c-BN was studied in Boltzmann equation in r2SCAN, where its off-diagonal share of the lattice thermal conductivity at 300 K from r2SCAN Boltzmann transport equals 0.00 %, its lattice thermal conductivity anisotropy ratio κ_max/κ_min at 300 K (BTE, r2SCAN) equals 1.00, its κ_lat along the lowest-conductivity axis (T = 300 K, BTE, r²SCAN) equals 849.88 W/(m K), its average phonon broadening relative to mode frequency at 300 K from the BTE with the r2SCAN functional equals 0.00 % and its average κL (r2SCAN, 300 K) equals 849.88 W/(m K). In experiments on it, the thermal conductivity is 6 W/(cm K) (cubic, polycrystal).